indium iridium sulfide (InIr3S6) (I4_1/amd, no. 141) was studied in r²SCAN+rVV10, where its net spin moment equals 0.00 μB/atom. Ta3SiO6 (R-3, no. 148) was studied in r²SCANh, where its ΔE_f equals -2.58 eV atom⁻¹. Within DFT-PBEsol, intermetallic ZnGa2Al3 (P-3m1, no. 164) is found to have a ΔE_f of 0.02 eV atom⁻¹. chromium orthoniobate (P-1, no. 2) was studied in a learned potential, harmonic, on a structure that the potential relaxed and DFT didn't, where its lowest Γ-point optical phonon frequency from a machine-learned potential (negative if imaginary) equals 93 1/cm, its highest Γ-point phonon frequency without LO-TO splitting (machine-learning potential) equals 827 1/cm, its lowest cell-doubling zone-boundary phonon frequency (MLIP, imaginary modes shown as negative) equals 70 1/cm, its wavenumber of the largest imaginary mode from a machine-learned force field (written as negative, 0 if absent) equals 0 1/cm, its MLIP maximum phonon frequency equals 857 1/cm and its ⟨ω_ph⟩ (ML potential) equals 405 1/cm. Within DFT-r2SCAN, Zr4MoGe3 (P-31m) (spin-orbit: if heavy) is found to have a 300 K resistivity of 8-nm-wide square nanowires from r2SCAN, corrected for spin-orbit interaction where applicable of 91.8 micro-ohm cm. MgCuBe4 (F-43m) was studied in phonons alone in PBEsol, at 300 K, where its electronic mean free path ℓ at T = 300 K equals 11.6 nm. Within DFT-r2SCAN, Ba2GaO2N (C2/c, no. 15) is found to have a net spin moment of 0.00 μB/atom. A (11-2) slab of chromium titanium oxide (Cr2TiO5) (C2/c, no. 15) was studied in r²SCAN+U, where its surface energy equals 1.50 J/m^2. Within r²SCAN+rVV10, AlNOF4 (P4bm, no. 100) is found to have a mass density of 2.90 g/cc, an energy relative to the most stable decomposition products of -1 meV atom⁻¹ and an E_coh per atom of 4.58 eV atom⁻¹. A (001) slab of intermetallic CaMg8Ag4 (I4/mmm, no. 139) was studied in DFT-r2SCAN, where its vacuum work function equals 3.79 eV. Li3Mg2CdBi3 (Imm2) was studied in r²SCAN+rVV10 with the gap of HSE06, with independent particles, where its k_film(365 nm) equals 2.15 and its Re(ñ) of the film at 365 nm equals 4.10. GaSi4C4N (R3m, no. 160) was studied in DFT-r2SCAN, where its electronic contribution to the dielectric constant from r2SCAN equals 6.32.